First-principles data

[r2SCAN+rVV10] YMgScSe4 (Imma): nearest neighbours (Mg–Se) = 2.56 Å, nearest neighbours (Sc–Se) = 2.71 Å, nearest neighbours (Y–Se) = 2.82 Å
[r2SCAN+rVV10] AgBi2F12 (P-1): nearest neighbours (Bi–F) = 1.97 Å, nearest neighbours (Ag–F) = 2.11 Å